gallium(III) nitride (GaN), substitutional Ca on the Ga site next to substitutional Cd on the Ga site (Ca(Ga)–Cd(Ga)), charge -1, spin 1/2, about Cs symmetry, nucleus: Ga with 4 N at 1.90 to 1.96 Å, 3.55 Å from the atom with the most spin, mean of 2 alike
functional: HSE06 hybrid DFT
remark: the isotropic part lacks core polarization
principal ⁶⁹Ga hyperfine value (smallest in size): -8.23 MHz
principal ⁶⁹Ga hyperfine value (middle in size): -9.23 MHz
principal ⁶⁹Ga hyperfine value (largest in size): -9.40 MHz